{"compound": "Al6Ti7", "space_group": "R-3m, rhombohedral", "system": "neutral Ti antisite on the Al site, periodic cell with 52 atoms", "method": "hybrid DFT (HSE06)", "DOS within ~0.4 eV of EF [states/eV per atom]": 0.542}
{"compound": "InMgLi2", "space_group": "Fm-3m, cubic", "system": "Na substitutional on Li, 1 in every 16 substituted", "method": "DFT-PBEsol", "DOS within ~0.4 eV of EF [states/eV per atom]": 0.308}
{"compound": "Ni4RuCo5Rh2", "space_group": "Cm, monoclinic", "method": "hybrid DFT (HSE06)", "DOS within ~0.4 eV of EF [states/eV per atom]": 0.378, "spin polarisation near the Fermi level [%]": -35.42, "maximum atom-resolved spin moment [μB]": 2.275}
{"compound": "NiPd5", "space_group": "R32, rhombohedral", "method": "DFT (r2SCAN)", "DOS within ~0.4 eV of EF [states/eV per atom]": 1.248, "spin polarisation near the Fermi level [%]": -47.08, "maximum atom-resolved spin moment [μB]": 1.194}
{"compound": "Ga3PdSc4", "space_group": "Pmm2, orthorhombic", "system": "neutral Ga-site vacancy (site 1 of 3), periodic cell with 32 atoms", "method": "optB88-vdW", "DOS within ~0.4 eV of EF [states/eV per atom]": 0.863}
{"compound": "Au2ZrHfGe4", "space_group": "P4mm, tetragonal", "system": "Ga substitutional on Ge (next to 4 Au and 4 Hf), 1 in every 16 substituted", "method": "DFT (r2SCAN)", "DOS within ~0.4 eV of EF [states/eV per atom]": 0.409}
{"compound": "InBaAs", "space_group": "Pnma, orthorhombic", "system": "P substitutional on As, doped with 12.5% phosphorus", "method": "DFT (LDA)", "DOS within ~0.4 eV of EF [states/eV per atom]": 0.223}
{"compound": "SnLa5Ge2", "space_group": "Fmmm, orthorhombic", "method": "DFT-PBEsol", "DOS within ~0.4 eV of EF [states/eV per atom]": 1.130}
{"compound": "AlZnLa", "space_group": "Imm2, orthorhombic", "system": "neutral La-site vacancy (site 2 of 2), periodic cell with 24 atoms", "method": "rMS-RPBEl", "remark": "doubtful: the average over energy may be far from the value at the Fermi level itself, and can even change the other way", "DOS within ~0.4 eV of EF [states/eV per atom]": 0.551}
{"compound": "Zn2Pt2Ba", "space_group": "I4/mmm, tetragonal", "method": "HSE12", "DOS within ~0.4 eV of EF [states/eV per atom]": 0.254}
{"compound": "Ta5Pd", "space_group": "Cmmm", "method": "DFT (LDA)", "DOS within ~0.4 eV of EF [states/eV per atom]": 0.911}
{"compound": "GaPd4Ba2Sb3", "space_group": "P-4m2, tetragonal", "method": "DFT (r2SCAN)", "DOS within ~0.4 eV of EF [states/eV per atom]": 0.520}